Calculated properties

gaseous BOF2 (name: difluorooxoboron) was studied in G0W0@ωB97X-D3(BJ)//ωB97X-D3(BJ) (remark: not checked against measurements), where its binding energy of occupied level 13 (counted from the highest, with levels of like energy grouped) equals 31.5 eV, its binding energy of occupied level 14 (counted from the highest, with levels of like energy grouped) equals 33.6 eV, its binding energy of occupied level 15 (counted from the highest, with levels of like energy grouped) equals 39.0 eV and its binding energy of occupied level 16 (counted from the highest, with levels of like energy grouped) equals 39.5 eV. gaseous Ir(SiH3)(CO)4 (name: tetracarbonyl(silyl)iridium) was studied in G0W0@ωB97X-D3(BJ)//ωB97X-D3(BJ) (remark: not checked against measurements), where its binding energy of occupied level 13 (counted from the highest, with levels of like energy grouped) equals 35.7 eV. Within G0W0@ωB97X-D3(BJ)//ωB97X-D3(BJ), gaseous ScCp2(SH) (name: bis(cyclopentadienyl)(sulfanyl)scandium) (remark: not checked against measurements) is found to have a binding energy of occupied level 13 (counted from the highest, with levels of like energy grouped) of 20.6 eV, a binding energy of occupied level 14 (counted from the highest, with levels of like energy grouped) of 22.6 eV, a binding energy of occupied level 15 (counted from the highest, with levels of like energy grouped) of 27.1 eV and a binding energy of occupied level 16 (counted from the highest, with levels of like energy grouped) of 37.8 eV. gaseous Mo(CO)(NH3) (name: ammine(carbonyl)molybdenum) was studied in G0W0@ωB97X-D3(BJ)//ωB97X-D3(BJ) (remark: not checked against measurements), where its binding energy of occupied level 13 (counted from the highest, with levels of like energy grouped) equals 29.5 eV and its binding energy of occupied level 14 (counted from the highest, with levels of like energy grouped) equals 32.1 eV. gaseous Ni(vtms)(CO)2 (name: dicarbonyl(vinyltrimethylsilane)nickel) was studied in G0W0@ωB97X-D3(BJ)//ωB97X-D3(BJ) (remark: not checked against measurements), where its binding energy of occupied level 13 (counted from the highest, with levels of like energy grouped) equals 15.0 eV, its binding energy of occupied level 14 (counted from the highest, with levels of like energy grouped) equals 15.9 eV, its binding energy of occupied level 15 (counted from the highest, with levels of like energy grouped) equals 16.1 eV, its binding energy of occupied level 16 (counted from the highest, with levels of like energy grouped) equals 19.0 eV, its binding energy of occupied level 17 (counted from the highest, with levels of like energy grouped) equals 19.0 eV and its binding energy of occupied level 18 (counted from the highest, with levels of like energy grouped) equals 22.0 eV. Within G0W0@ωB97X-D3(BJ)//ωB97X-D3(BJ), gaseous MoBr2(CO)3 (name: dibromotricarbonylmolybdenum) (remark: not checked against measurements; a ground state's spin is unsure) is found to have a binding energy of occupied level 13 (counted from the highest, with levels of like energy grouped) of 19.4 eV, a binding energy of occupied level 14 (counted from the highest, with levels of like energy grouped) of 19.9 eV, a binding energy of occupied level 15 (counted from the highest, with levels of like energy grouped) of 23.7 eV and a binding energy of occupied level 16 (counted from the highest, with levels of like energy grouped) of 35.5 eV. Within G0W0@ωB97X-D3(BJ)//ωB97X-D3(BJ), gaseous FeBr(CO)4 (name: bromotetracarbonyliron) (remark: not checked against measurements) is found to have a binding energy of occupied level 13 (counted from the highest, with levels of like energy grouped) of 10.7 eV, a binding energy of occupied level 14 (counted from the highest, with levels of like energy grouped) of 15.3 eV, a binding energy of occupied level 15 (counted from the highest, with levels of like energy grouped) of 15.5 eV, a binding energy of occupied level 16 (counted from the highest, with levels of like energy grouped) of 15.5 eV, a binding energy of occupied level 17 (counted from the highest, with levels of like energy grouped) of 16.7 eV and a binding energy of occupied level 18 (counted from the highest, with levels of like energy grouped) of 17.0 eV. Within G0W0@ωB97X-D3(BJ)//ωB97X-D3(BJ), gaseous CoCp(CO)(NH3) (name: ammine(carbonyl)(cyclopentadienyl)cobalt) (remark: not checked against measurements; a ground state's spin is unsure) is found to have a binding energy of occupied level 13 (counted from the highest, with levels of like energy grouped) of 12.5 eV, a binding energy of occupied level 14 (counted from the highest, with levels of like energy grouped) of 13.0 eV, a binding energy of occupied level 15 (counted from the highest, with levels of like energy grouped) of 13.1 eV, a binding energy of occupied level 16 (counted from the highest, with levels of like energy grouped) of 13.2 eV, a binding energy of occupied level 17 (counted from the highest, with levels of like energy grouped) of 14.8 eV and a binding energy of occupied level 18 (counted from the highest, with levels of like energy grouped) of 14.9 eV. Within G0W0@ωB97X-D3(BJ)//ωB97X-D3(BJ), gaseous Pd(hfac) (name: (hexafluoroacetylacetonato)palladium) (remark: not checked against measurements) is found to have a binding energy of occupied level 13 (counted from the highest, with levels of like energy grouped) of 14.1 eV, a binding energy of occupied level 14 (counted from the highest, with levels of like energy grouped) of 14.7 eV, a binding energy of occupied level 15 (counted from the highest, with levels of like energy grouped) of 14.9 eV, a binding energy of occupied level 16 (counted from the highest, with levels of like energy grouped) of 15.1 eV, a binding energy of occupied level 17 (counted from the highest, with levels of like energy grouped) of 15.4 eV and a binding energy of occupied level 18 (counted from the highest, with levels of like energy grouped) of 15.9 eV. gaseous Ru(CO)4(NMe3) (name: tetracarbonyl(trimethylamine)ruthenium) was studied in G0W0@ωB97X-D3(BJ)//ωB97X-D3(BJ) (remark: not checked against measurements), where its binding energy of occupied level 13 (counted from the highest, with levels of like energy grouped) equals 18.3 eV, its binding energy of occupied level 14 (counted from the highest, with levels of like energy grouped) equals 18.7 eV, its binding energy of occupied level 15 (counted from the highest, with levels of like energy grouped) equals 20.9 eV, its binding energy of occupied level 16 (counted from the highest, with levels of like energy grouped) equals 23.8 eV, its binding energy of occupied level 17 (counted from the highest, with levels of like energy grouped) equals 29.8 eV and its binding energy of occupied level 18 (counted from the highest, with levels of like energy grouped) equals 34.1 eV. gaseous CuH(dmap) (name: (1-dimethylamino-2-propoxo)hydridocopper) was studied in G0W0@ωB97X-D3(BJ)//ωB97X-D3(BJ) (remark: not checked against measurements), where its binding energy of occupied level 13 (counted from the highest, with levels of like energy grouped) equals 12.3 eV, its binding energy of occupied level 14 (counted from the highest, with levels of like energy grouped) equals 12.3 eV, its binding energy of occupied level 15 (counted from the highest, with levels of like energy grouped) equals 12.5 eV, its binding energy of occupied level 16 (counted from the highest, with levels of like energy grouped) equals 12.6 eV, its binding energy of occupied level 17 (counted from the highest, with levels of like energy grouped) equals 12.6 eV and its binding energy of occupied level 18 (counted from the highest, with levels of like energy grouped) equals 12.8 eV. gaseous Mo(PF3)5 (name: pentakis(trifluorophosphine)molybdenum) was studied in G0W0@ωB97X-D3(BJ)//ωB97X-D3(BJ) (remark: not checked against measurements), where its binding energy of occupied level 13 (counted from the highest, with levels of like energy grouped) equals 18.5 eV, its binding energy of occupied level 14 (counted from the highest, with levels of like energy grouped) equals 18.8 eV, its binding energy of occupied level 15 (counted from the highest, with levels of like energy grouped) equals 19.5 eV, its binding energy of occupied level 16 (counted from the highest, with levels of like energy grouped) equals 19.5 eV, its binding energy of occupied level 17 (counted from the highest, with levels of like energy grouped) equals 19.7 eV and its binding energy of occupied level 18 (counted from the highest, with levels of like energy grouped) equals 22.6 eV. Within G0W0@ωB97X-D3(BJ)//ωB97X-D3(BJ), gaseous tBu-dad (name: 1,4-di-tert-butyl-1,4-diazabutadiene) is found to have a binding energy of occupied level 13 (counted from the highest, with levels of like energy grouped) of 15.6 eV, a binding energy of occupied level 14 (counted from the highest, with levels of like energy grouped) of 16.3 eV, a binding energy of occupied level 15 (counted from the highest, with levels of like energy grouped) of 17.7 eV, a binding energy of occupied level 16 (counted from the highest, with levels of like energy grouped) of 18.2 eV and a binding energy of occupied level 17 (counted from the highest, with levels of like energy grouped) of 19.3 eV. Within G0W0@ωB97X-D3(BJ)//ωB97X-D3(BJ), gaseous YH(NEtMe)2 (name: bis(ethylmethylamido)hydridoyttrium) (remark: not checked against measurements) is found to have a binding energy of occupied level 13 (counted from the highest, with levels of like energy grouped) of 14.9 eV, a binding energy of occupied level 14 (counted from the highest, with levels of like energy grouped) of 15.4 eV, a binding energy of occupied level 15 (counted from the highest, with levels of like energy grouped) of 15.8 eV, a binding energy of occupied level 16 (counted from the highest, with levels of like energy grouped) of 18.9 eV, a binding energy of occupied level 17 (counted from the highest, with levels of like energy grouped) of 19.1 eV and a binding energy of occupied level 18 (counted from the highest, with levels of like energy grouped) of 21.3 eV. Within G0W0@ωB97X-D3(BJ)//ωB97X-D3(BJ), gaseous Rh(Me-amd)(C2H4)2 (name: (N,N'-dimethylacetamidinato)bis(ethylene)rhodium) (remark: not checked against measurements) is found to have a binding energy of occupied level 13 (counted from the highest, with levels of like energy grouped) of 13.9 eV, a binding energy of occupied level 14 (counted from the highest, with levels of like energy grouped) of 14.3 eV, a binding energy of occupied level 15 (counted from the highest, with levels of like energy grouped) of 14.4 eV, a binding energy of occupied level 16 (counted from the highest, with levels of like energy grouped) of 14.6 eV, a binding energy of occupied level 17 (counted from the highest, with levels of like energy grouped) of 15.1 eV and a binding energy of occupied level 18 (counted from the highest, with levels of like energy grouped) of 15.6 eV. Within G0W0@ωB97X-D3(BJ)//ωB97X-D3(BJ), gaseous Ru(CO)2(PMe3) (name: dicarbonyl(trimethylphosphine)ruthenium) (remark: not checked against measurements) is found to have a binding energy of occupied level 13 (counted from the highest, with levels of like energy grouped) of 14.8 eV, a binding energy of occupied level 14 (counted from the highest, with levels of like energy grouped) of 15.0 eV, a binding energy of occupied level 15 (counted from the highest, with levels of like energy grouped) of 15.4 eV, a binding energy of occupied level 16 (counted from the highest, with levels of like energy grouped) of 15.5 eV, a binding energy of occupied level 17 (counted from the highest, with levels of like energy grouped) of 15.8 eV and a binding energy of occupied level 18 (counted from the highest, with levels of like energy grouped) of 17.5 eV. Within G0W0@ωB97X-D3(BJ)//ωB97X-D3(BJ), gaseous TaCl4(dmp) (name: tetrachloro(3-dimethylaminopropyl)tantalum) (remark: not checked against measurements) is found to have a binding energy of occupied level 13 (counted from the highest, with levels of like energy grouped) of 13.8 eV, a binding energy of occupied level 14 (counted from the highest, with levels of like energy grouped) of 14.1 eV, a binding energy of occupied level 15 (counted from the highest, with levels of like energy grouped) of 14.9 eV, a binding energy of occupied level 16 (counted from the highest, with levels of like energy grouped) of 15.7 eV, a binding energy of occupied level 17 (counted from the highest, with levels of like energy grouped) of 16.3 eV and a binding energy of occupied level 18 (counted from the highest, with levels of like energy grouped) of 17.3 eV. gaseous BEtCl (name: chloro(ethyl)boron) was studied in G0W0@ωB97X-D3(BJ)//ωB97X-D3(BJ) (remark: not checked against measurements), where its binding energy of occupied level 13 (counted from the highest, with levels of like energy grouped) equals 16.8 eV, its binding energy of occupied level 14 (counted from the highest, with levels of like energy grouped) equals 21.0 eV, its binding energy of occupied level 15 (counted from the highest, with levels of like energy grouped) equals 24.5 eV and its binding energy of occupied level 16 (counted from the highest, with levels of like energy grouped) equals 26.0 eV.